Computed values

[r²SCAN+DMFT on the frontier bands at 1200 K] yavapaiite-type BaMoP2O8, bands: r2scan, kelvin: 1200: z component of the instantaneous local moment in frontier-band DMFT = 1.97 μ_B
[r²SCAN+DMFT on the frontier bands at 600 K] NbRuO4 in I41md, tetragonal, bands: r2scan, kelvin: 600: z component of the instantaneous local moment in frontier-band DMFT = 1 μ_B